[r2SCAN meta-GGA] CeTiGe in P4/nmm: average DOS within approximately ±0.2 eV of the Fermi level = 1.111 states/eV per atom, degree of spin polarisation around E_F = 31.27 %, highest spin magnetic moment among all atomic sites = 1.105 μB
[HLE17] Cr1 Ni4 in I4/m, (110)-oriented surface, 7.8 Å film: average DOS within approximately ±0.2 eV of the Fermi level = 1.456 states/eV per atom
[v2-sregTM] Ba1 Co2 Si2 in I4/mmm, (101)-oriented surface, 11.1 Å film: average DOS within approximately ±0.2 eV of the Fermi level = 0.475 states/eV per atom
[HSE06 hybrid DFT] Cu4 Sc1 Zr3 in P4/mmm, (110)-oriented surface, 9.1 Å film: average DOS within approximately ±0.2 eV of the Fermi level = 0.650 states/eV per atom
[DFT (PBEsol)] Al1 Ca1 Si1 Zn2 in I-4m2, (100)-oriented surface, 6.0 Å film: average DOS within approximately ±0.2 eV of the Fermi level = 0.459 states/eV per atom
[HSE06 hybrid DFT] MgYAl4 in Immm: average DOS within approximately ±0.2 eV of the Fermi level = 0.308 states/eV per atom
[rev-vdW-DF2] CaPtGe in P-62m, (10-10) surface, 12.1 Å film: average DOS within approximately ±0.2 eV of the Fermi level = 0.461 states/eV per atom
[DFT (PBEsol)] Mg1 Sr2 Zn1 in Fm-3m, (110)-oriented surface, 8.4 Å film (remark: doubtful): average DOS within approximately ±0.2 eV of the Fermi level = 1.150 states/eV per atom
[DFT (PBEsol)] Cs1 Se2 V1 in C2/c: average DOS within approximately ±0.2 eV of the Fermi level = 0.578 states/eV per atom, degree of spin polarisation around E_F = -50.87 %, highest spin magnetic moment among all atomic sites = 0.383 μB
[r2SCAN meta-GGA] Co1 Rh2 in P-3m1, (10-10)-oriented surface, 4.6 Å film: average DOS within approximately ±0.2 eV of the Fermi level = 1.086 states/eV per atom, degree of spin polarisation around E_F = -20.54 %, highest spin magnetic moment among all atomic sites = 2.201 μB
[rev-vdW-DF2] Cu1 La1 Ni1 Si2 in I-4m2, (100)-oriented surface, 8.2 Å film: average DOS within approximately ±0.2 eV of the Fermi level = 0.733 states/eV per atom
[MS-PBEl] Ca1 Mg3 in P6_3/mmc, (10-11)-oriented surface, 15.7 Å film: average DOS within approximately ±0.2 eV of the Fermi level = 0.610 states/eV per atom
[DFT (PBEsol)] Al2 La1 Y4, thin film exposing the (11-20) face, about 8 Å thick (on the ordered crystal's own axes), with Ga for the outermost Al: average DOS within approximately ±0.2 eV of the Fermi level = 1.269 states/eV per atom
[DFT (PBEsol)] Al5 Ni2, thin film exposing the (001) face, about 10 Å thick, with Ti for the outermost Al: average DOS within approximately ±0.2 eV of the Fermi level = 0.602 states/eV per atom
[DFT (PBEsol)] La3Au4Sn2 in C2/m: average DOS within approximately ±0.2 eV of the Fermi level = 0.387 states/eV per atom, G_Hill = 35.72 GPa, aggregate Young's modulus Y (VRH) = 93.96 GPa, ν (Hill average) = 0.315, isotropic aggregate V_P = 3.488 km s⁻¹, S-wave velocity of the polycrystalline material = 1.812 km s⁻¹
[DFT (PBEsol)] Ge2 Mg1 Sr1 Zn2, thin film exposing the (11-20) face, about 9 Å thick (on the ordered crystal's own axes): average DOS within approximately ±0.2 eV of the Fermi level = 0.196 states/eV per atom
[r2SCAN meta-GGA] alpha-tungsten diphosphide, (010)-oriented surface, 9.4 Å film: average DOS within approximately ±0.2 eV of the Fermi level = 0.405 states/eV per atom
[HSE06 hybrid DFT] Ca2 Cu3 O5 in Cmmm: average DOS within approximately ±0.2 eV of the Fermi level = 0.231 states/eV per atom
[DFT (PBEsol)] Pd1 Zn5 in P-62m, (10-10)-oriented surface, 8.2 Å film: average DOS within approximately ±0.2 eV of the Fermi level = 0.239 states/eV per atom
[WC] Ga4 La1 Ti2 in I4/mmm: average DOS within approximately ±0.2 eV of the Fermi level = 0.887 states/eV per atom
[vdW-DF3-opt2] Au3 Mg1 Pd3 in P6_3/m, (10-11)-oriented surface, 7.6 Å film: average DOS within approximately ±0.2 eV of the Fermi level = 0.361 states/eV per atom
[r2SCAN meta-GGA] Ge1 Rh2 Si1 Sr1 in P4/nmm (remark: doubtful): average DOS within approximately ±0.2 eV of the Fermi level = 0.515 states/eV per atom
[HISS] In3 Sc2 in P4/m, (100)-oriented surface, 10.6 Å film: average DOS within approximately ±0.2 eV of the Fermi level = 0.518 states/eV per atom
[BLYP] Cu1 Ga3 La1 in I4mm: average DOS within approximately ±0.2 eV of the Fermi level = 0.353 states/eV per atom